BeCdS2 (3 2 0) (Pna21, orthorhombic) was studied in r2SCAN+rVV10, where its E_surf equals 0.63 J m-2. NiVTa (Amm2, orthorhombic) was studied in DFT-r2SCAN, where its incompressibility equals 223 GPa. Within RPBE, the (111) surface of AuCu3-type ScIn3 (Pm-3m) is found to have an energy of hydrogen adsorption with the revised Perdew–Burke–Ernzerhof (RPBE) functional of 0.23 eV. Within DFT-r2SCAN, Ta4SiC2 (10-13) (P63/mmc, hexagonal) is found to have an electron work function of 4.06 eV. Bi8Ga15TiP8 (1 0 -1) (C2, monoclinic) was studied in r2SCAN+rVV10, where its E_surf equals 0.88 J m-2. GaNi6Te2 (I4mm, tetragonal) was studied in DFT-r2SCAN, where its cell volume per atom equals 14.4 Å3/atom. Pd5Sn7 (C2) was studied in DFT-r2SCAN, where its shear elastic modulus equals 35 GPa and its Young's modulus (Y) equals 92 GPa. Within DFT-r2SCAN, Ni3Fe3P2 (C2, monoclinic) is found to have an incompressibility of 183 GPa. Within DFT-r2SCAN, Sc2SiO5 (C2/c, monoclinic) is found to have a cell volume per atom of 12.1 Å3/atom. Within DFT-r2SCAN, Cr5W11 (Pm, monoclinic) is found to have a theoretical density of 15.96 g/cm³, an E_compound − E_competing phases of 153 meV atom⁻¹, an E_coh per atom of 6.41 eV/atom and a density of states at the Fermi level of 0.37 per eV per atom. Within DFT-r2SCAN, Ni5Fe2Zr2 (C2/m, monoclinic) is found to have a lowest antisite pair formation energy of 0.23 eV. A neutral La-site vacancy (VLa) in Rh3La2Si5 (Ibam, orthorhombic) was studied in DFT-r2SCAN, where its change in total cell magnetization due to one vacancy equals 0.00 μB. Within PBEsol against the same mixture relaxed again, Cr3Ta3N (Fd-3m, cubic) (compare: mixture) is found to have a PBEsol decomposition energy ΔE_decomp (compound minus competing-phase mixture) of -65 meV atom⁻¹. Within DFT-r2SCAN, the (11-2) surface of Ta5Ru (C2/m) is found to have an E_surf of 2.77 J m-2. Zr2NbSi2 (P4/mbm) was studied in DFT-r2SCAN, where its incompressibility equals 159 GPa. Within DFT-r2SCAN, the (100) surface of Ca7MgZn8O16 (Cm) is found to have an E_surf of 1.03 J m-2.